- BeCd2S2Se (space group Imm2): PET-MAD-S 1.6 (machine-learned potential) bulk modulus 65 GPa
- SnPb3Cl4I4 (space group P1, No. 1): rVV10 (remark: doubtful: it relaxed to a cell whose proportions differ from the given one's by over 8%) bulk modulus 22 GPa
- TiPtAu (space group P4/nmm): PBEsol bulk modulus 200 GPa
- CdMgSSe (space group P-4m2, No. 115): PET-MAD-S 1.6 (machine-learned potential) bulk modulus 54 GPa
- K2AuF (space group R-3m): SevenNet-l3i5 (machine-learned potential) bulk modulus 10 GPa
- MgLaAuGe2 (space group I-4m2, No. 119): PET-MAD-S 1.6 (machine-learned potential) bulk modulus 76 GPa
- SnGeMo2O8 (space group Imm2, No. 44): MACE-MPA-0 (machine-learned potential) (remark: not the ground state) bulk modulus 202 GPa
- BaEu4Ca (space group P4/mmm, No. 123): PBEsol bulk modulus 15 GPa
- KNaTl2Br4 (space group P2/m, No. 10): MACE-MPA-0 (machine-learned potential) bulk modulus 18 GPa
- Hf6MoW2Pd3 (space group Cmmm, No. 65): SevenNet-l3i5 (machine-learned potential) bulk modulus 153 GPa
- Mg2Ti2Pd (space group I4/mmm, No. 139): PBEsol bulk modulus 80 GPa
- LaPtAl3 (space group I4mm, No. 107): HSE06 bulk modulus 97 GPa
- YOs2GeAs (space group I4mm, No. 107): PBEsol bulk modulus 169 GPa
- CsNa2P (space group R-3m, No. 166): PET-MAD-S 1.6 (machine-learned potential) bulk modulus 15 GPa
- Ti4W (space group I4/m, No. 87): SevenNet-l3i5 (machine-learned potential) bulk modulus 143 GPa
- InGa3AlP5 (space group Cm, No. 8): PET-OMat-S (machine-learned potential) bulk modulus 73 GPa
- SrH4O2BrCl (space group Cm, No. 8): LDA bulk modulus 21 GPa
- Ca2MoInN (space group P4/mmm, No. 123): PET-OMat-S (machine-learned potential) bulk modulus 74 GPa
- Mg3GeO (space group Pm-3m, No. 221): SOGGA bulk modulus 83 GPa
- TiTaRe2 (space group Pmmm, No. 47): SevenNet-l3i5 (machine-learned potential) bulk modulus 250 GPa
- K5AuI4 (space group I4/mmm, No. 139): LDA bulk modulus 17 GPa
- Ga2SeTeS (space group Cc): PBEsol bulk modulus 32 GPa
- In4PTe3 (space group Pm-3m, No. 221): LDA bulk modulus 59 GPa
- Hf2Al (space group P63/mmc, No. 194): HSE06 bulk modulus 118 GPa
- Hg7Se5Te2 (space group R3m, No. 160): PBEsol bulk modulus 48 GPa
- Te4Sb3AsCl4 (space group Cm, No. 8): rVV10 bulk modulus 21 GPa
- Ca2CuPtN (space group P4/mmm, No. 123): PBEsol bulk modulus 89 GPa
- Ti8Al2BiSb (space group P-1, No. 2): PBEsol bulk modulus 121 GPa
- Ca4MgZnP2As2 (space group Cm): PBEsol bulk modulus 53 GPa
- NaMgRhH6 (space group F-43m, No. 216): AM05 bulk modulus 52 GPa
- HgZnSe2 (space group Pmc21, No. 26): PBEsol bulk modulus 57 GPa
- Ni5Au (space group P4/mmm): BEEF-vdW bulk modulus 162 GPa